{"formula": "ilmenite-type ZnGeO3", "sg": "R-3", "xc": "HSE06 with spin-orbit coupling where it matters, over all directions", "electron effective mass [m₀]": 0.27}
{"formula": "Rh4SiAs3", "sg": "Pm", "xc": "r²SCAN", "elastic shear modulus [GPa]": 77, "Young's modulus [GPa]": 203}
{"formula": "inverse perovskite Ca3SnO", "xc": "HSE", "calculated electronic band gap [eV]": 0.4}
{"formula": "Ga7AlO12", "sg": "P-1", "xc": "derived from HSE06, and from the study of self-trapping (r2SCAN, with the carrier's self-interaction removed), with any spin-orbit correction", "calculated Eg (incl. any SOC shift) − STH level depth [eV]": 2.58}
{"formula": "Li4Mn3Ti2O10", "sg": "P-1", "xc": "r2SCAN+U", "B0 [GPa]": 78}
{"formula": "brizziite (NaSbO3)", "xc": "r²SCAN", "B0 [GPa]": 85}
{"formula": "tetragonal La2Sc2O(111)", "sg": "P4/mmm, #123", "xc": "r2SCAN+rVV10", "surface energy γ [J m⁻²]": 1.0}
{"formula": "orthorhombic HfTi3N(010)", "sg": "Pmn21, #31", "xc": "r²SCAN", "remark": "on (010), O next to Hf and Ti, H to Ti", "Ea(H2O* dissociation, r2SCAN) [eV]": 0.12, "H2O dissociated-state energy with the fragments next to each other (r2SCAN meta-GGA) [eV]": -3.76, "r²SCAN transition state energy for dissociative chemisorption of H2O [eV]": -1.052}
{"formula": "orthorhombic Y2ZrO5", "sg": "Pnma, #62", "xc": "r²SCAN", "elastic shear modulus [GPa]": 64, "Young's modulus [GPa]": 165}
{"formula": "monoclinic Fe2O2(TeO3)", "sg": "P21/c, #14", "xc": "r2SCAN+U", "volume per atom [A^3/atom]": 13}
{"formula": "hexagonal Zr2N2Se", "sg": "P63/mmc, #194", "xc": "QSGW with the vertex", "fundamental gap from vertex-corrected quasiparticle self-consistent GW [eV]": 1.51, "Eg^dir (QSGW + vertex) [eV]": 2.80}
{"formula": "NbAs", "sg": "I41md", "case": "(110) surface", "xc": "r²SCAN", "surface energy γ [J m⁻²]": 2.0}
{"formula": "Ta4AlC3", "sg": "P63/mmc", "case": "(0001) surface", "xc": "the study of adsorption in HSE06+D4 (starting from r2SCAN's structures)", "energy of adsorption of oxygen from D4-corrected HSE06 [eV]": -2.127}
{"formula": "Mg3WO6", "sg": "R3", "case": "(0001) surface", "xc": "r2SCAN+rVV10", "surface energy γ [J m⁻²]": 1.2}
{"formula": "Ca3ZrTi2(BO3)6", "sg": "P-3", "case": "neutral O vacancy", "xc": "r²SCAN", "remark": "unsure", "change in total cell magnetization due to one vacancy [μB]": 0.00}
{"formula": "monoclinic KTmBr4", "sg": "C2/c, #15", "xc": "r2SCAN+rVV10", "volume per atom [A^3/atom]": 42}